amorphous SiO$_2$ surface of 4.1 OH/nm² carrying the O-MoOF$_3$* product of the MoOF$_4$ step O-H* + MoOF$_4$ → O-MoOF$_3$* + HF, reaction MoOF3* + H2 → MoHF3(OH)*, 1.45 nm² cell; r2SCAN+rVV10 (remark: one patch of a glass that a learned potential made; the slab has a lower form); H-O distance at the transition state (a bond that the reaction forms): 1.23 Å; Mo-H distance at the transition state (a bond that the reaction forms): 1.84 Å; H-H distance at the transition state (a bond that the reaction breaks): 1.04 Å; lower bound on the transition state's imaginary frequency: 1623 cm-1
amorphous HfO$_2$ with 6.7 OH/nm², reaction CF3C2H4SH → C3H4F3S* + H* (by S-H scission), 1.19 nm² cell; r2SCAN+rVV10 (remark: one patch of a glass that a learned potential made); H-O distance at the transition state (a bond that the reaction forms): 1.24 Å; S-Hf distance at the transition state (a bond that the reaction forms): 2.73 Å; S-H distance at the transition state (a bond that the reaction breaks): 1.63 Å; lower bound on the transition state's imaginary frequency: 442 cm-1
amorphous InGaZnO$_4$ with a surface OH density of 6.9 nm⁻², reaction OH* + N2H4 → NHNH2* + H2O (surface group's replacement), 1.16 nm² cell; r2SCAN+rVV10 (remark: one patch of a glass that a learned potential made); H-O distance at the transition state (a bond that the reaction forms): 1.22 Å; Ga-N distance at the transition state (a bond that the reaction forms): 2.05 Å; N-H distance at the transition state (a bond that the reaction breaks): 1.29 Å; Ga-O distance at the transition state (a bond that the reaction breaks): 2.09 Å; lower bound on the transition state's imaginary frequency: 995 cm-1
amorphous TiO$_2$ with 4.1 OH/nm², reaction O-H* + RuO4 → O-RuO3(OH)*, 1.46 nm² cell; r2SCAN+rVV10 (remark: one patch of a glass that a learned potential made); H-O distance at the transition state (a bond that the reaction forms): 1.17 Å; Ru-O distance at the transition state (a bond that the reaction forms): 2.15 Å; O-H distance at the transition state (a bond that the reaction breaks): 1.25 Å; lower bound on the transition state's imaginary frequency: 1297 cm-1; zero-point correction to the transition-state energy (relative to the separated reactants): -0.05 eV
amorphous Al$_2$O$_3$ with 7.2 OH/nm², reaction C3H9OSi* + H2O → C3H10OSi + OH* at a full inhibitor layer of (dimethylamino)trimethylsilane (bound by SiMe3(NMe2) + H* → SiC3H9* + C2H7N; 2.7 per nm²), 1.11 nm² cell; r2SCAN+rVV10 (remark: one patch of a glass that a learned potential made; other bonds change too; the slab has a lower form); H-O distance at the transition state (a bond that the reaction forms): 1.14 Å; O-Al distance at the transition state (a bond that the reaction forms): 1.86 Å; O-H distance at the transition state (a bond that the reaction breaks): 1.29 Å; O-Al distance at the transition state (a bond that the reaction breaks): 1.96 Å; lower bound on the transition state's imaginary frequency: 551 cm-1; zero-point correction to the transition-state energy (relative to the separated reactants): 0.03 eV
amorphous WO3 with 4.1 OH per nm² (a model of tungsten's native oxide), reaction C4H9S* → C4H8 + S* + H* at a full inhibitor layer of butanethiol (bound by BuSH + OH* → C4H9S* + H2O; 4.1 per nm²), 1.46 nm² cell; r2SCAN+rVV10 (remark: one patch of a glass that a learned potential made); H-O distance at the transition state (a bond that the reaction forms): 1.16 Å; S-C distance at the transition state (a bond that the reaction breaks): 2.31 Å; C-H distance at the transition state (a bond that the reaction breaks): 1.41 Å; lower bound on the transition state's imaginary frequency: 901 cm-1; zero-point correction to the activation barrier: -0.17 eV
hydroxylated wurtzite ZnO(0001) surface with a bridging OH density of 5.6 nm⁻², reaction O-H* + Sn(OMe)4 → O-Sn(OMe)3* + MeOH (first ligand exchange), 1.08 nm² cell; r2SCAN+rVV10 (remark: the polar slab has an unscreened field); H-O distance at the transition state (a bond that the reaction forms): 1.16 Å; Sn-O distance at the transition state (a bond that the reaction forms): 2.02 Å; O-H distance at the transition state (a bond that the reaction breaks): 1.29 Å; Sn-O distance at the transition state (a bond that the reaction breaks): 2.25 Å; lower bound on the transition state's imaginary frequency: 709 cm-1
amorphous Si$_2$N$_2$O slab bearing NH$_2$ (1.7 nm⁻²), OH (3.4 nm⁻²) and NH (3.4 nm⁻²), reaction O-H* + RuO4 → O-RuO3(OH)*, 1.18 nm² cell; r2SCAN+rVV10 (remark: one patch of a glass that a learned potential made; the slab has a lower form); H-O distance at the transition state (a bond that the reaction forms): 1.13 Å; Ru-O distance at the transition state (a bond that the reaction forms): 2.25 Å; O-H distance at the transition state (a bond that the reaction breaks): 1.30 Å; lower bound on the transition state's imaginary frequency: 978 cm-1; zero-point correction to the transition-state energy (relative to the separated reactants): -0.09 eV